Calculated properties

| Formula | Symmetry | Case | Method | Remark | Base-10 logarithm of the diffusivity D (m²/s) at 100 °C | Base-10 logarithm of the diffusivity D (m²/s) at 400 °C | Base-10 logarithm of the diffusivity D (m²/s) at 800 °C | Diffusion E_a (local Arrhenius slope, 400 °C) [eV] | log10 D_0 (D_0 in m²/s, T = 400 °C) |
|---|---|---|---|---|---|---|---|---|---|
| NiSi (nickel monosilicide) | Pnma | Oᵢ diffusion, along the [010] axis of maximum diffusivity | r²SCAN+rVV10 + harmonic transition-state theory on rescaled r²SCAN geometries and vibrations | not checked against measurements | -13.4 | -10.4 | -9.1 | 0.48 | -6.8 |
| TaB₂ (tantalum diboride) | P6/mmm | Cᵢ diffusion, along the fastest diffusion direction, in the (001) plane | r²SCAN + harmonic transition-state theory | not checked against measurements; the real crystal is probably full of vacancies, unlike this ideal one; most of the impurity would be trapped at vacancies, so a measured diffusivity would be lower | -14.9 | -11.3 | -9.7 | 0.59 | -6.9 |
| V₂AlC (vanadium aluminum carbide) | P6₃/mmc | Oᵢ diffusion, transport along [001], the axis of lowest mobility | PBEsol + harmonic transition-state theory on rescaled r²SCAN geometries and vibrations | not checked against measurements; one saddle of the network is mostly a move of host atoms, with an assumed prefactor | -78.6 | -45.9 | -30.8 | 5.44 | -5.2 |
| Ni₂Si (dinickel silicide) | Pnma | Pᵢ diffusion, P on the Si site with that atom kicked out in the ground state, along the fastest diffusion direction, [010] | r²SCAN + harmonic transition-state theory | not checked against measurements; the lowest interstitial has a host atom off its site, which may take a high barrier to reach; in the undisturbed crystal it would dissolve less, bind to vacancies more strongly and perhaps move faster; the small cell strains the saddle, raising its energy; most of the impurity would be trapped at vacancies, so a measured diffusivity would be lower; reaching this path from the most stable site may cost more | -17.6 | -12.5 | -10.1 | 0.86 | -6.1 |
| WC (tungsten carbide) | P6̄m2 | Heᵢ diffusion, least favorable direction for diffusion, contained in the (001) plane | r²SCAN + harmonic transition-state theory | not checked against measurements | -33.9 | -21.6 | -15.9 | 2.04 | -6.4 |
| Ta (tantalum) | Im3̄m | Heᵢ diffusion | r²SCAN+rVV10 + harmonic transition-state theory on rescaled r²SCAN geometries and vibrations | not checked against measurements; rough, as the barrier is comparable to kT | -8.5 | -7.9 | -7.6 | 0.11 | -7.1 |
| Al (aluminum) | Fm3̄m | Heᵢ diffusion | RPBE + harmonic transition-state theory on rescaled r²SCAN geometries and vibrations | not checked against measurements; rough, as the barrier is comparable to kT; most of the impurity would be trapped at vacancies, so a measured diffusivity would be lower | -7.4 | -7.0 | -6.9 | 0.06 | -6.6 |
| IrO₂ (iridium oxide) | P4₂/mnm | Arᵢ diffusion, along the [001] axis of maximum diffusivity | PBEsol + harmonic transition-state theory on rescaled r²SCAN geometries and vibrations | not checked against measurements; the small cell strains the saddle, raising its energy; most of the impurity would be trapped at vacancies, so a measured diffusivity would be lower | -10.1 | -8.6 | -7.9 | 0.25 | -6.7 |
| Re (rhenium) | P6₃/mmc | Cᵢ diffusion, transport along [001], the axis of lowest mobility | RPBE + harmonic transition-state theory on rescaled r²SCAN geometries and vibrations | the same calculation in r2SCAN missed its lab check on diffusivities | -42.1 | -25.9 | -18.4 | 2.69 | -5.8 |